Within DFT-r2SCAN, LaBiO2Cl2 (P4mm) is found to have a net spin moment of 0.00 μB per atom.